DFT results

| Crystal | Symmetry | Case | Theory | Calculated bandgap energy [eV] |
|---|---|---|---|---|
| Heusler SnCo<sub>2</sub>Sc | - | - | HSE06 | 0.0 |
| TiTa2N | P4/nmm | on the lattice of TiV2N | HSE06 | 0.0 |
| RbAgZnO2 | I4mm | on the lattice of RbKZnO2 | HISS | 2.2 |
| ordered In<sub>0.2</sub>Al<sub>0.8</sub>P<sub>0.4</sub>Sb<sub>0.6</sub> | Cm, no. 8 | - | HSE06 | 1.3 |